Q: What does PET-OMat-S (machine-learned potential) give for ZnKCs5Se4 (space group Cc)?
A: The formation energy is -1.06 eV/atom.

Q: What does LDA give for a two-dimensional crystal of RhAsI (space group P3m1) (2 layers thick) (remark: doubtful)?
A: The work function is 4.67 eV.

Task: estimate the PBEsol result for the (110) surface of RuCoAl2 (space group P4/mmm) (4.1 Å film).
Answer: work function 4.81 eV

Q: What does PBE give for a slab model of the (110) surface of Ni2Mn (approx. thickness 8 Å, Li instead of the outermost Ni)?
A: The mean distance to the nearest neighbour is 2.466 Å, the height between the outermost atoms is 5.780 Å and the distance from a replaced site to the nearest atom of the rest of the film is 2.537 Å.

Q: What does PBE+D3(BJ) give for Zn2CdMgSi2O8 (space group C2/m) (remark: doubtful: it includes the strain energy of another functional's geometry)?
A: The formation energy is -2.11 eV/atom.

Q: What does PBE+D3(BJ) give for a neutral Se interstitial in Se (space group P3121) (27-atom cell)?
A: The largest shift of a host atom is 1.142 Å.

Q: What does PBE give for GaIn5PSb2As3 (space group Cm)?
A: The volume is 30.2 Å³/atom.

Task: estimate the LDA result for a Bi_Sb center in Ag4SrSb2 (space group R-3m) (sublattice concentration 1/8).
Answer: density of states within about 0.4 eV of the Fermi level 0.159 states/eV per atom

Task: estimate the PBE+D3(BJ) result for an As_Te center in ordered In0.5Ga0.5Te (space group R-3m) (As doping level: 12.5%).
Answer: density of states within about 0.4 eV of the Fermi level 0.356 states/eV per atom

In the lab, bulk AgInTe2 (I-42d) shows a smallest direct gap of 1.12 eV (300 K, absorption).
Q: What does PBEsol give for the (110) face of AgInTe2 (silver indium telluride) (space group I-42d) (4.6-Å-thick slab)?
A: The calculated smallest direct gap is 1.505 eV.

Task: estimate the PBEsol result for the (100) surface of InGaS2 (space group Pmn21) (3.8 Å film).
Answer: mean distance to the nearest neighbour 2.386 Å, distance between the film's outermost nuclei 2.659 Å and shortest distance between two atoms 2.287 Å

Task: estimate the PW91 result for an In3Ni2(10-10) slab (space group P-3m1) (11.5-Å-thick slab) (remark: doubtful: it includes the strain energy of another functional's geometry).
Answer: surface energy 1.13 J/m2